Within rev-vdW-DF2, Se-site CH<sub>3</sub> substitutional in a freestanding trigonal-prismatic (2H) MoSe<sub>2</sub> monolayer (remark: the same atoms are lower as another defect; such values missed their lab check) is found to have a (+/0) CTL above the VBM of 0.85 eV, a (+/0) CTL below the CBM of 0.65 eV, an ε(+1/0) vs. vacuum of -4.69 eV, a (0/-) CTL above the VBM of 1.65 eV, a (0/-) CTL below the CBM of -0.16 eV and an ε(0/-1) vs. vacuum of -3.88 eV.

Within DD-RSH-CAM, a Be-on-Zr substitution (Be<sub>Zr</sub>) in monoclinic zirconium oxide in P2<sub>1</sub>/c is found to have a (2+/+) CTL above the VBM of 1.94 eV.

Within HSE06 on r²SCAN geometries, a single Ge impurity atom in glassy SiOₓ with x = 1.5 (averaged over cells with only the lowest-energy site of each counted) (remark: not checked against measurements; the glass is a bond-switching model; charge or spin leaves the guest in some cells) is found to have a (2+/+) CTL above the VBM of 0.10 eV and a (+/0) CTL above the VBM of 0.81 eV.

A Li-on-In substitution (Li<sub>In</sub>) in indium mononitride was studied in HSE06 + a hydrogenic model with r²SCAN's band mass (remark: an unsure finite-size correction; this method missed its lab check), where its (2+/+) CTL above the VBM equals 0.66 eV, its (2+/+) CTL below the CBM equals 0.02 eV, its (+/0) CTL above the VBM equals 0.68 eV and its (+/0) CTL below the CBM equals 0.00 eV.

Within hybrid DFT (HSE06), Ca on Al's site next to interstitial H in wurtzite AlN in P63mc (net spin 1 μB at charge -1 and 0 μB at charge -2) (remark: one charge is never the lowest (negative U); the pair isn't bound at some charges) is found to have a (-/2-) CTL above the VBM of 2.82 eV and a (-/2-) CTL below the CBM of 2.78 eV.

Within r²SCAN+rVV10, Ni_S defect in a free-standing 1T-SnS<sub>2</sub> monolayer (remark: the same atoms are lower as another defect; such values missed their lab check) is found to have a (2+/+) CTL above the VBM of -0.33 eV, a (2+/+) CTL below the CBM of 2.29 eV, an ε(+2/+1) vs. vacuum of -7.45 eV, a (+/0) CTL above the VBM of 0.89 eV, a (+/0) CTL below the CBM of 1.07 eV and an ε(+1/0) vs. vacuum of -6.23 eV.

A Pd interstitial (Pd<sub>i</sub>) in zircon-type ZrSiO<sub>4</sub> was studied in DD-RSH-CAM (remark: a lower state may be missing; less sure for a partly filled d or f shell; this method missed its lab check), where its (+/0) CTL above the VBM equals 4.77 eV, its (+/0) CTL below the CBM equals 3.23 eV, its (0/2-) CTL above the VBM equals 6.59 eV and its (0/2-) CTL below the CBM equals 1.41 eV.

A Br-on-P substitution (Br<sub>P</sub>) in ordered Ga<sub>0.75</sub>Al<sub>0.25</sub>P in P-43m (chemically ordered alloy) was studied in hybrid DFT (HSE06) (remark: a less sure level; may be too deep), where its (2+/+) CTL above the VBM equals 1.68 eV, its (2+/+) CTL below the CBM equals 0.60 eV, its (+/0) CTL above the VBM equals 1.92 eV and its (+/0) CTL below the CBM equals 0.37 eV.

Within hybrid DFT (HSE06), Ca on B's site in zinc-blende BP in F-43m (remark: not checked against measurements) is found to have a (0/-) CTL above the VBM of 1.42 eV and a (0/-) CTL below the CBM of 0.54 eV.

Na on Zn's site next to a vacancy of O in wurtzite ZnO in P63mc (net spin 0 μB at charge +1 and 1 μB at charge 0) was studied in DD-r²SCAN (remark: one charge is never the lowest (negative U)), where its (+/0) CTL above the VBM equals 2.85 eV and its (+/0) CTL below the CBM equals 0.50 eV.

Within DFT (r2SCAN), a complex of a Ta-on-Hf substitution and a H interstitial (Ta<sub>Hf</sub>–H<sub>i</sub>) in m-hafnium dioxide (total magnetic moment 1 μB for q = -1 and 2 μB for q = -2, metastable configuration at q = -1) (remark: the pair isn't bound at some charges; this method missed its lab check) is found to have a (-/2-) CTL above the VBM of 4.46 eV and a (-/2-) CTL below the CBM of 0.13 eV.

Within DD-r²SCAN, the S vacancy (V<sub>S</sub>) in 2H-molybdenum(IV) sulfide (μ<sub>tot</sub>(q = 0) = 0 μB, μ<sub>tot</sub>(q = -1) = 1 μB) (remark: may be a broken-symmetry spin state) is found to have a (0/-) CTL above the VBM of 0.75 eV and a (0/-) CTL below the CBM of 0.62 eV.

A complex of a Mg-on-Si substitution and a Si antisite on the N site (Mg<sub>Si</sub>–Si<sub>N</sub>) in β-trisilicon tetranitride (N sublattice position coordinated by 3 Si atoms, mean separation 1.74 Å, total spin magnetization 0 μB (charge state +3), 1 μB (charge state +2)) was studied in DD-r²SCAN (remark: it has rearranged away from the named sites), where its (3+/2+) CTL above the VBM equals 2.92 eV and its (3+/2+) CTL below the CBM equals 4.03 eV.

A complex of a Be-on-B substitution and a Be-on-B substitution (Be<sub>B</sub>–Be<sub>B</sub>) in boron nitride in F-43m (lowest formation energy configuration for each q) was studied in DD-r²SCAN (remark: the spin is unsure; not checked against measurements), where its (0/-) CTL above the VBM equals 0.40 eV, its pressure derivative of the (0/-1) level position above the valence-band maximum equals 0 meV/GPa and its ∂(E<sub>CBM</sub> − ε(0/-1))/∂P equals 3 meV/GPa.

Within G₀W₀@r²SCAN + r²SCAN relaxation energies, a N interstitial (N<sub>i</sub>) in ordered Hf<sub>0.5</sub>Zr<sub>0.5</sub>O<sub>2</sub> in P2<sub>1</sub> (chemically ordered alloy) (remark: a lower state may be missing; a charge may not be stable; the host's gap may be too narrow; not converged with the cell's size; not checked against measurements) is found to have a (3+/2+) CTL above the VBM of 1.71 eV and a (2+/+) CTL above the VBM of 1.23 eV.

Within DD-r²SCAN, Fe on Ga's site next to interstitial Be in wurtzite GaN in P63mc (in its lowest form at each charge) (remark: not checked against measurements) is found to have a (2+/+) CTL above the VBM of 1.51 eV, a pressure derivative of the (+2/+1) level position above the valence-band maximum of -4 meV/GPa and a ∂(E<sub>CBM</sub> − ε(+2/+1))/∂P of 42 meV/GPa.

Within hybrid DFT (HSE06), interstitial P in orthorhombic YF3 in Pnma (remark: a lower state may be missing; a charge may not be stable; the carriers may be the host's own; the host's gap may be too narrow; this method missed its lab check) is found to have a (3-/4-) CTL above the VBM of 9.80 eV, a (3-/4-) CTL below the CBM of 0.43 eV, a (4-/5-) CTL above the VBM of 10.00 eV and a (4-/5-) CTL below the CBM of 0.22 eV.

interstitial O in amorphous In-Ga-Zn-O with an In:Ga:Zn atomic ratio of 1:3:2 (where the defect of charge 0 is a peroxide species, first O coordinated to Ga at 1.88 Å and Zn at 2.05 Å, second to Zn at 2.13 Å and In at 2.21 Å) was studied in DFT (r2SCAN) (remark: a learned potential made the glass; not checked against measurements, and a related check on crystals missed; one site in one model; includes a lasting rearrangement of the glass), where its (0/2-) CTL above the VBM equals 0.72 eV.

Be on C's site next to Ge on C's site in C in Fd-3m (in its lowest form at each charge) was studied in DFT (r2SCAN) (remark: the pair may not be bound), where its (-/2-) CTL above the VBM equals 3.79 eV, its pressure derivative of the (-1/-2) level position above the valence-band maximum equals 7 meV/GPa and its ∂(E<sub>CBM</sub> − ε(-1/-2))/∂P equals -2 meV/GPa.

Within hybrid DFT (HSE06), Er replacing Ge in rutile GeO$_{2}$ in P4$_{2}$/mnm (remark: the host's gap may be too narrow; not checked against measurements; 4f levels left out) is found to have a (0/-) CTL above the VBM of 0.31 eV and a (0/-) CTL below the CBM of 3.46 eV.